Computed values

At the GGA-PBEsol level, Al2CTe(11-20) surface [R3m] (5.5-Å-thick slab) shows an ionization potential of 4.4 eV.

According to r²SCAN, an atomically thin sheet of Si3H (Cl substituted for the outermost H atoms) has an ionization potential of 6.0 eV.

At the GGA-PBEsol level, AlGa2In2P5(11-20) surface [R3m] (4.0-Å-thick slab) shows an ionization potential of 5.6 eV.

At the GGA-PBEsol level, a sheet of AlGa3Se2S2 (remark: doubtful) shows an ionization potential of 5.8 eV.

At the r2SCAN+D3(BJ) level, an atomically thin sheet of Bi2OS2 [P4/nmm] (layer count 2) shows an ionization potential of 5.1 eV.

According to GGA-PBE, CdMgO2(1 1 0) surface [P4/mmm] (4.6-Å-thick slab) has an ionization potential of 4.3 eV.

According to rev-vdW-DF2, HgCdS2(11-20) surface [P3m1] (4.1-Å-thick slab) has an ionization potential of 6.1 eV.

At the HSE06@PBE level, MgSiO3(0 0 1) surface [Pnma] (9.7-Å-thick slab) shows an ionization potential of 8.1 eV.